Within ωB97M-V/SMD//B3LYP-D4, the aqueous etch step in which HF and H3O⁺ together break the Si-O bond of the Hf-silicate cluster Si(OH)3-OHf(OH)3 (3 further explicit waters, etchant at 1 mol/L, its parts already together, associative path) (remark: this method missed its lab check; the metal has fewer neighbors than in many solids, so may react far more easily than its film; the metal may hold too few waters; forms with a further bridge, which can be much lower, were left out) is found to have an activation free energy at 25 °C (largest rise from the reactants or any earlier minimum) of 59.3 kJ/mol and a log10 of the reaction rate per bond in 1/s from the Eyring equation at 25 °C with the preassociated etchant complex at 1 M of 2.4.

the aqueous cleavage of the Si-N bond of Si(NH2)2F-NHSiH3 (a cluster model of silicon nitride) by NH2OH (by its O) (3 further explicit waters, etchant at 1 mol/L, associative path) was studied in r²SCAN-D4/SMD//B3LYP-D4 (remark: this method missed its lab check; probably overstates the barrier, as another protonated group would leave first; ωB97M-V's Si-N barriers are far below those from measured etch rates), where its activation free energy at 25 °C (largest rise from the reactants or any earlier minimum) equals 49.6 kJ/mol and its log₁₀(k_TST/s⁻¹) per bond (25 °C, [etchant] = 1 M) equals 4.1.

Within ωB97M-V/C-PCM//B3LYP-D4, the aqueous cleavage of the B-O bond of B(OH)2-OSi(OH)3 (a cluster model of borosilicate glass) by water (helped by acetic acid) (3 further explicit waters, etchant at 1 mol/L, associative path) (remark: this method missed its lab check) is found to have an activation free energy at 25 °C (largest rise from the reactants or any earlier minimum) of 49.6 kJ/mol and a log₁₀(k_TST/s⁻¹) per bond (25 °C, [etchant] = 1 M) of 4.1.

the aqueous cleavage of the In-P bond of In(OH)2(H2O)-PH2 (a cluster model of InP) by HF (no further explicit waters, etchant at 1 mol/L, a path on which the metal first binds the new group) was studied in LC-ωPBE-D3(BJ)/SMD//B3LYP-D4 (remark: this method missed its lab check; the metal has fewer neighbors than in many solids, so may react far more easily than its film; the metal may hold too few waters; ωB97M-V's barriers on metals are below measured ones), where its Gibbs energy of activation at 25 °C taken as the largest increase from the reactants or any preceding minimum on or off the reaction path equals 87.1 kJ/mol and its log₁₀(k_TST/s⁻¹) per bond (25 °C, [etchant] = 1 M) equals -2.5.

the aqueous cleavage of the Ge-O bond of GeH2(SiH3)-OH (a cluster model of SiGe) by HF with H3O⁺ (3 further explicit waters, etchant at 1 mol/L, its parts already together, associative path) was studied in LC-ωPBE-D3(BJ)/SMD//B3LYP-D4 (remark: this method missed its lab check; rough, as its top isn't a saddle), where its activation free energy at 25 °C (largest rise from the reactants or any earlier minimum) equals 28.3 kJ/mol and its log10 of the reaction rate per bond in 1/s from the Eyring equation at 25 °C with the preassociated etchant complex at 1 M equals 7.8.

the aqueous cleavage of the Si-O bond of SiH3-OSiH3 (a cluster model of hydrogen silsesquioxane) by acid hydrolysis with H3O⁺ (3 further explicit waters, etchant at 1 mol/L, associative path) was studied in ωB97M-V/SMD//B3LYP-D4 (remark: this method missed its lab check; probably too high, as the hydronium must stay beside the bond), where its activation free energy at 25 °C (largest rise from the reactants or any earlier minimum) equals 72.2 kJ/mol, its log₁₀(k_TST/s⁻¹) per bond (25 °C, [etchant] = 1 M) equals 0.1 and its common logarithm of the per-bond second-order rate constant k2 in L mol⁻¹ s⁻¹ (Eyring theory, 25 °C, infinite dilution) equals 0.1.

hydrolysis of Si(OSiH3)2(OH)–OSiH3 (a cluster mimicking SiO2) at the Si–O bond promoted by H2SO4(aq) (3 further explicit waters, etchant at 1 mol/L, its parts already together, an alternative to the lowest path found, associative path) was studied in ωB97M-V/C-PCM//B3LYP-D4 (remark: this method missed its lab check), where its activation free energy at 25 °C (largest rise from the reactants or any earlier minimum) equals 76.9 kJ/mol.

Within PBE0-D3(BJ)/SMD//B3LYP-D4, the aqueous cleavage of the Sb-O bond of Sb(OH)2-OSb(OH)2 (a cluster model of the native oxide of a III-V compound of Sb) by OH⁻ (3 further explicit waters, etchant at 1 mol/L, an alternative to the lowest path found, associative path) (remark: this method missed its lab check) is found to have an activation free energy at 25 °C (largest rise from the reactants or any earlier minimum) of 25.9 kJ/mol.

Within LC-ωPBE-D3(BJ)/SMD//B3LYP-D4, the aqueous cleavage of the Ti-N bond of Ti(OOH)(OH)2-NHTi(OH)3 (a cluster model of titanium nitride in peroxide) by HF (3 further explicit waters, etchant at 1 mol/L, a path on which the metal first binds the new group) (remark: this method missed its lab check; the metal has fewer neighbors than in many solids, so may react far more easily than its film; the metal may hold too few waters; ωB97M-V's barriers on metals are below measured ones; forms with a further bridge, which can be much lower, were left out) is found to have an activation free energy at 25 °C (largest rise from the reactants or any earlier minimum) of 38.7 kJ/mol and a log₁₀(k_TST/s⁻¹) per bond (25 °C, [etchant] = 1 M) of 6.0.

OH⁻-induced splitting of Si(OH)3-OSi(OH)F2 (SiO2 model cluster) at its Si–O bond under aqueous conditions (3 further explicit waters, etchant at 1 mol/L, associative path) was studied in r²SCAN-D4/SMD//B3LYP-D4 (remark: this method missed its lab check), where its activation free energy at 25 °C (largest rise from the reactants or any earlier minimum) equals 63.6 kJ/mol and its log₁₀(k_TST/s⁻¹) per bond (25 °C, [etchant] = 1 M) equals 1.7.

aqueous Al-O scission with H2O2 as the etching species (no O-O cleavage, Al(OH)F(H2O)-OAl(OH)2(H2O) cluster for Al2O3) (3 further explicit waters, etchant at 1 mol/L, a path on which the metal first binds the new group) was studied in r²SCAN-D4/SMD//B3LYP-D4 (remark: this method missed its lab check; the metal has fewer neighbors than in many solids, so may react far more easily than its film; the metal may hold too few waters; ωB97M-V's barriers on metals are below measured ones; forms with a further bridge, which can be much lower, were left out), where its activation free energy at 25 °C (largest rise from the reactants or any earlier minimum) equals 40.3 kJ/mol and its log₁₀(k_TST/s⁻¹) per bond (25 °C, [etchant] = 1 M) equals 5.7.

Within LC-ωPBE-D3(BJ)/SMD//B3LYP-D4, the reaction of the F⁻ ion with Si(SiH3)(OH)2-H (a cluster model of Si) in water that breaks the Si-H bond (3 further explicit waters, etchant at 1 mol/L, an alternative to the lowest path found, associative path) (remark: this method missed its lab check) is found to have an activation free energy at 25 °C (largest rise from the reactants or any earlier minimum) of 80.9 kJ/mol.

OH⁻-induced splitting of SiF3-OSi(OH)3 (SiO2 model cluster) at its Si–O bond under aqueous conditions (3 further explicit waters, etchant at 1 mol/L, associative path) was studied in ωB97M-V/SMD//B3LYP-D4 (remark: this method missed its lab check), where its activation free energy at 25 °C (largest rise from the reactants or any earlier minimum) equals 69.9 kJ/mol and its log₁₀(k_TST/s⁻¹) per bond (25 °C, [etchant] = 1 M) equals 0.5.

Within LC-ωPBE-D3(BJ)/SMD//B3LYP-D4, the aqueous cleavage of the Si-O bond of Si(OSiH3)2Cl-OSiH3 (a cluster model of SiO2) by water (helped by H3PO4) (3 further explicit waters, etchant at 1 mol/L, associative path) (remark: this method missed its lab check) is found to have an activation free energy at 25 °C (largest rise from the reactants or any earlier minimum) of 76.4 kJ/mol and a log₁₀(k_TST/s⁻¹) per bond (25 °C, [etchant] = 1 M) of -0.6.

the aqueous cleavage of the In-O bond of In(OH)2(H2O)-OZn(OH)(H2O)2 (a cluster model of an oxide of In, Ga, Zn or Sn, such as IGZO or ITO) by H3PO4 (3 further explicit waters, etchant at 1 mol/L, an alternative to the lowest path found, a path on which the metal first binds the new group) was studied in r²SCAN-D4/SMD//B3LYP-D4 (remark: this method missed its lab check; the vibrations don't confirm a saddle; the metal has fewer neighbors than in many solids, so may react far more easily than its film; the metal may hold too few waters; ωB97M-V's barriers on metals are below measured ones; forms with a further bridge, which can be much lower, were left out), where its activation free energy at 25 °C (largest rise from the reactants or any earlier minimum) equals 26.8 kJ/mol.

the aqueous cleavage of the Ge-H bond of Ge(SiH3)F2-H (a cluster model of SiGe) by water (3 further explicit waters, in pure water, an alternative to the lowest path found, direct path with no adduct) was studied in PBE0-D3(BJ)/SMD//B3LYP-D4 (remark: this method missed its lab check; ωB97M-V's barriers for Ge and SiGe are far above those from measured etch rates), where its activation free energy at 25 °C (largest rise from the reactants or any earlier minimum) equals 111.4 kJ/mol.